aniline adsorbed on Pt(111), with a quarter layer of O in fcc hollows (2×2), adsorbed without dissociation, 0.94/nm² by r2SCAN+rVV10 (remark: a bond of the surface opens) -> shortest C_ads–Pt_surf bond distance 2.05 Å, shortest N_ads–Pt_surf bond distance 2.24 Å, shortest C_ads–O_surf bond distance 1.39 Å, largest change in C–C bond distance upon adsorption 0.151 Å, largest C-N bond length change upon adsorption 0.082 Å, largest C-H bond length change upon adsorption 0.027 Å